Simulation summary

transition-state theory on RPBE//r2SCAN+rVV10 gives the etch step *Ti + *NH2 + HBr(g) → *Ti-Br + NH3(g) (HBr turning NH2 into NH3; once the site has reacted with 2 HBr) on unpassivated TiN(100) surface (surface area of 1.16 nm² per cell) (remark: not checked against measurements; a barrierless path may exist) a log10 of the reaction rate per free site (s⁻¹) from the gas at 1 Torr and 600 °C of 1.0, a common logarithm of k in s⁻¹ from the starting state of the path, 25 °C of 4.3 and a common logarithm of k in s⁻¹ from the starting state of the path, 250 °C of 8.0. transition-state theory on r2SCAN+rVV10 gives the reaction Ta(NMe2)5 → Ta(NMe2)4* + NMe2* (Ta(NMe2)5 = pentakis(dimethylamido)tantalum) at a full inhibitor layer of acetylacetone (enol) (bound by Hacac → C5H7O2* + ½ H2; 2.7 per nm²) on clean (110) facet of W (1.48 nm² slab cell, gas phase at 10 Pa) (remark: not checked against measurements; from a constrained structure, not a true saddle; the final products' energy is unknown; with estimated vibrations) a log₁₀ of the net reaction rate per surface site (s⁻¹) at 150 °C, side reactions ignored of -56.1, a log₁₀ of the net reaction rate per surface site (s⁻¹) at 250 °C, side reactions ignored of -46.6 and a log₁₀ of the net reaction rate per surface site (s⁻¹) at 350 °C, side reactions ignored of -40.1. vdW-DF2 predicts that ZrCl4 on clean Co(0001) (undissociated, 1.19 molecules/nm²) (remark: the same calculation in r2SCAN+rVV10 missed its lab check) has an adsorption energy (negative if bound) of -0.91 eV. r2SCAN with semicore states predicts that an O atom (bonded to 1 In, 1 Ga and 1 Zn at 1.85 to 2.11 Å) in a-InGaZnO4 at a low density of 4.75 g/cm³ (defect-free, melt-quenched sample 4) (remark: such values missed their lab check; a learned potential made the glass) has an electric quadrupole coupling constant C_Q of the O-17 nucleus of 3.06 MHz. transition-state theory on ωB97M-V//r2SCAN+rVV10 gives MoO2Cl2 adsorbed on a full inhibitor layer of acetylacetone (enol) (bound by Hacac + OH* → C5H7O2* + H2O; 0.7 per nm²) on methylated a-SiO2 representing SiOCH, with surface densities of 2.8 nm⁻² for Si-CH3 and 1.4 nm⁻² for OH (A = 1.45 nm² per cell) (remark: not checked against measurements; one patch of a glass that a learned potential made; the slab may have a lower form; with estimated vibrations) a base-10 logarithm of the rate constant for desorption of the intact molecule in s⁻¹ at 250 °C of 12.9. LAK on r2SCAN geometries predicts that an O atom (bonded to 4 In at 2.10 to 2.18 Å) in amorphous In-Ga-Zn oxide (In:Ga:Zn = 2:2:1) (defect-free, quenched sample 5) (remark: such values missed their lab check; a learned potential made the glass) has an electric quadrupole coupling constant C_Q of the O-17 nucleus of 3.31 MHz. r2SCAN-D4//ωB97X-D3(BJ) predicts that the gas-phase electron-impact dissociative ionization FeF(CO)3 + e⁻ → F⁺ + Fe(CO)3 + 2e⁻ (remark: not checked against measurements; a ground state's spin is unsure) has a thermochemical threshold Eth(0 K) of 21.71 eV. PBEsol predicts that the point defect Sc(Cu) in theta-CuAl2 (I4/mcm, No. 140) (remark: not checked against measurements) has a minimum principal component of the elastic dipole tensor (positive = expansive) of 3.3 eV, a second-largest principal component of the elastic dipole tensor (positive if the defect expands the lattice) of 12.1 eV and a largest principal value of the elastic dipole tensor (positive for lattice expansion) of 19.2 eV. LDA predicts that layered Al-doped Pca2₁ HfO2, Al on 12.5% of cation sites filling adjacent cation planes ⊥ b in turn, with compensating vacancies on 3.12% of O sites (mechanically free, Hf28Al4O62 cell, monodomain, long axis as 1, polarization as 3, sign of P taken from the fluorite reference) (remark: not checked against measurements) has an elastic stiffness coefficient c44 (Voigt notation) of 91 GPa, an elastic stiffness coefficient c55 (Voigt notation) of 83 GPa and an elastic stiffness coefficient c66 (Voigt notation) of 124 GPa. ωB97M-V/SMD//B3LYP-D4 with no outer waters gives the water-solvated [Hf(C2H5NO2)(OH)4(H2O)] complex (distorted octahedral, singlet, ligand bound by 1 carboxyl O, protonated at amine N; ligand, in any protonation state: glycinate) a Hf–O(carboxy) WBI of 0.44, a WBI_min(Hf–OH) of 0.59, a maximum Hf–OH Wiberg bond index of 0.83 and a Hf–OH₂ bond order (Wiberg) of 0.27. r2SCAN predicts that an O atom (bonded to 3 In; 3.03 Å from the defect) at an O vacancy holding two H (charge +2; as one H on metal and a hydroxyl; the missing O was bonded to 3 In; nearest metals In at 1.8 Å, In at 2.5 Å, In at 2.7 Å, Zn at 3.3 Å and In at 3.5 Å) in amorphous In-Ga-Zn oxide (In:Ga:Zn = 3:1:1) (remark: not checked against measurements; a learned potential made the glass; without the cell's charged background, about 0.2 eV higher per unit of positive charge; with the core hole its sign may differ) has an initial-state contribution to the O 1s binding energy shift from the average over O atoms in the defect-free film of -0.24 eV and an initial-state O 1s core-level binding energy shift relative to the same atom in the defect-free structure of -0.12 eV. LDA on r2SCAN+rVV10 geometries predicts that a parallel-plate capacitor of wurtzite-type GaN(0001) with both Mo(110) plates grounded (tFE = 8 cation layers, Mo (bcc) strained to the FE, abrupt interfaces, single domain) (remark: the same calculation in HSE06 missed its lab check; a band edge is near the Fermi level in r2SCAN+rVV10, so carriers may spill into the film; in GaN, electron barriers came out too high and hole barriers too low) has a φBn at the interface where P points from the electrode into the film of 0.09 eV, an n-type Schottky barrier with polarisation pointing towards the interface of 1.15 eV, an EF − EV at the interface that the polarisation points away from of 1.86 eV and a hole barrier Φh at the interface with positive bound polarization charge of 0.80 eV. HISS gives an N DB with three Al back bonds near the Al2O3/(0001) Al0.25Ga0.75N interface (1.1 Å into the Al0.25Ga0.75N from interface 2, the N face, (000-1), of Al0.25Ga0.75N against Al2O3, total charge +1, reaction: among the atoms of N-H + H on an anion, a step that breaks N-H, Al-O and O-H and forms N-H and O-H) (remark: one path at one site in one model; not checked against measurements) an energy of reaction (final minus initial state) of 0.89 eV. r2SCAN-D4//ωB97X-D3(BJ) gives the reaction POF2(g) → PF2(g) + O(g) (remark: not checked against measurements) a bond dissociation energy (BDE) at 0 K of 5.32 eV. PBEsol on HSE06 geometries gives F on O's site next to interstitial F in bixbyite In2O3 (Ia-3) (charge +1, spin 1/2, about C1 symmetry, nucleus: In with 6 O at 2.11 to 2.21 Å, 4.52 Å from the atom with the most spin) a CQ(¹¹⁵In) of -116 MHz and an atomic spin population (Voronoi partitioning) of 0.003 electrons. r2SCAN with HSE06 band edges gives the point defect Cr(i) in anatase (TiO2) (Δμi = 0 for all elements, relative to the elemental phases) (remark: a lower state may be missing; not checked against measurements) a formation energy with the Fermi level at midgap of -4.86 eV and a defect charge state q (EF at midgap) of 4 e. LAK gives NaTl (Cmcm, No. 63) (r²SCAN geometry, cell setting with c < b < a) a ballistic-limit conductance per cross-sectional area, current crossing the (111) plane of 0.457 ×10¹⁵ S/m². PBEsol predicts that YIrGe2 (Immm, No. 71) (structure optimized with r2SCAN, axes chosen so that c > b > a) has a ballistic-limit conductance per cross-sectional area, current crossing the (001) plane of 0.187 ×10¹⁵ S/m², a ballistic-limit conductance per cross-sectional area, current crossing the (100) plane of 0.429 ×10¹⁵ S/m², a ballistic-limit conductance per cross-sectional area, current crossing the (010) plane of 0.200 ×10¹⁵ S/m², a ballistic-limit conductance per cross-sectional area, current crossing the (110) plane of 0.406 ×10¹⁵ S/m², a ballistic-limit conductance per cross-sectional area, current crossing the (101) plane of 0.423 ×10¹⁵ S/m² and a ballistic-limit conductance per cross-sectional area, current crossing the (011) plane of 0.199 ×10¹⁵ S/m². HSE06-D3(BJ)//r2SCAN+rVV10 gives the etch step (*N)2(*NH)GeF + HCl(g) → (*N)2GeClF···*NH2 (HCl adding across the Ge-N back bond (to *NH); Ge in place of the reacting Si atom) on β-Si3N4(0001) with 6.0 NH2 and 6.0 NH per nm² (1.50 nm² cell) (remark: r2SCAN+rVV10 missed its lab check on barriers; a higher saddle may lie on the way; a proton is already shared or passed in the adsorbed state) an activation barrier relative to the adsorbed reactants of 1.30 eV. r2SCAN-D4/SMD//B3LYP-D4 predicts that the aqueous cleavage of the Si-Cl bond of Si(OSiH3)3-Cl (a cluster model of SiO2 with leftover Cl) by water (+3 explicit H2O, pure H2O, direct, no adduct) (remark: this method missed its lab check) has a ΔGRC relative to isolated reactants (T = 25 °C) of 25.1 kJ mol⁻¹, a G(TS) − G(separated reactants) for Si–O bond making, Si–Cl bond breaking and 2 H transfers at 25 °C of 48.0 kJ mol⁻¹ and a product-complex free energy at 25 °C, referenced to the free reactants of -22.7 kJ mol⁻¹. B2GP-PLYP-D3(BJ)//ωB97X-D3(BJ) predicts that the gas-phase dissociative electron attachment e⁻ + TiCpBr2 → TiCpBr⁻ + Br (remark: not checked against measurements; a ground state's spin is unsure) has a thermochemical threshold Eth(0 K) of 3.27 eV. CCSD(T)//ωB97X-D3(BJ) gives gaseous GaF2(NH2) (name: amidodifluorogallium) (remark: not checked against measurements) an adiabatic ionization potential of 10.36 eV, an adiabatic electron affinity EA_ad of 0.91 eV and a vertical detachment energy (VDE) of the anion of 2.06 eV. r2SCAN gives substitutional tin (Sn_Ga) with additional hydrogen near the a-HfO2/a-InGaZnO4 heterointerface (within non-crystalline InGaZnO4, 6.2 Å from interface no. 1) (remark: one site in one model; not checked against measurements) a DFT reaction energy of passivation against H2 molecules, EF at mid-gap in amorphous InGaZnO4 (negative values exothermic) of -1.26 eV. PBE0-D3(BJ)//ωB97X-D3(BJ) predicts that the gas-phase dissociative ionization e⁻ + NiCl2(NCMe) → NiCl2⁺ + MeCN + 2 e⁻ (NCMe: acetonitrile) (remark: not checked against measurements; a ground state's spin is unsure) has a thermochemical threshold Eth(0 K) of 12.19 eV. r2SCAN+rVV10 on rescaled r2SCAN geometries predicts that the point defect F(i) in Ti (P6_3/mmc, No. 194) (lowest-energy site, F coordinated by 6 Ti, relative to gas-phase F2) (remark: not checked against measurements) has a solution energy E_sol excluding zero-point energy of -4.07 eV and a solution energy including r2SCAN zero-point energy of -4.04 eV. scalar-relativistic r2SCAN predicts that the isolated neutral As–Nb diatomic system (lowest unrestricted SCF solution located) has a mean-square total spin ⟨S²⟩ at a distance of 0.3 Å of 2.00, a mean-square total spin ⟨S²⟩ at a distance of 0.35 Å of 2.00, a mean-square total spin ⟨S²⟩ at a distance of 0.4 Å of 2.00, a mean-square total spin ⟨S²⟩ at a distance of 0.45 Å of 2.01, a mean-square total spin ⟨S²⟩ at a distance of 0.5 Å of 0.00 and a mean-square total spin ⟨S²⟩ at a distance of 0.6 Å of 0.00. HSE06 gives the point defect Na(Al) in alpha-Al2O3 an E_ZPL (electron capture, initial charge -1) of 6.54 eV, a lattice relaxation energy for electron capture by the -1 charge state of 1.53 eV, a ⟨ħω⟩ (e⁻ capture, initial q = -1) of 85 meV, a lower-bound Huang-Rhys factor for capture of an electron by the defect with charge -1 of 18.0, a classical activation energy for non-radiative electron capture by a centre of charge -1 of 4.10 eV and a photoluminescence peak energy for radiative recombination of a conduction-band electron with the defect in charge state -1 of 5.01 eV. transition-state theory on rev-vdW-DF2//r2SCAN+rVV10 predicts that MoO2Br2 adsorbed on bare C54-TiSi2(001) (1.57 nm² cell) (remark: not checked against measurements; includes a rearrangement of the surface; the slab has a lower form) has an Arrhenius activation energy of molecular desorption at 250 °C of 5.38 eV, a base-10 logarithm of the rate constant for desorption of the intact molecule in s⁻¹ at 150 °C of -44.8, a base-10 logarithm of the rate constant for desorption of the intact molecule in s⁻¹ at 250 °C of -32.5, a base-10 logarithm of the rate constant for desorption of the intact molecule in s⁻¹ at 350 °C of -24.2 and a base-10 logarithm of the rate constant for desorption of the intact molecule in s⁻¹ at 450 °C of -18.2. HSE06 on r2SCAN+rVV10 geometries gives rutile TiO2 with 2 B for Ti and 1 O vacancy in 8 formula units (lowest arrangement found, stress-free, space group P1) (remark: not checked against measurements; the rutile cell is probably only metastable) a calculated energy band gap of 3.95 eV. rev-vdW-DF2//r2SCAN+rVV10 gives the etch reaction AgCl(s) + Hacac(g) → Ag(acac)(g) + HCl(g) of solid AgCl (Fm-3m) (remark: only r2SCAN+rVV10 has a lab check's verdict) an overall reaction energy per atom removed of 2.78 eV. PBEsol (partly with r2SCAN force constants) + T-matrix and Boltzmann transport gives the point defect N(O) in monoclinic ZrO2 (P2_1/c, No. 14) (O site with CN = 3, q = -1, defect conc. 1E20/cm3, excl. free-carrier scattering, direction-averaged) (remark: the same calculation in r2SCAN missed its lab check on dopants that give free carriers; the host's anharmonic force constants fit less well than usual) a κL (300 K, defect mass perturbation only) of 10.7 W/m·K. HSE06 predicts that an O atom (bonded to 1 Al at 1.84 Å, 1 Zn at 2.04 Å and 2 In at 2.23 to 2.49 Å; 3.9 Å from the defect's centre; 0.2 Å into the amorphous InGaZn4O7 from the interface) at an O vacancy with added 2 F (charge 0; 0.9 Å into the amorphous Al2O3 from the interface) in a stack of amorphous Al2O3 on an amorphous InGaZn4O7 substrate (remark: one small model of the interface) has a ground-state intrinsic atomic orbital (IAO) charge on the oxygen atom of -0.96 e.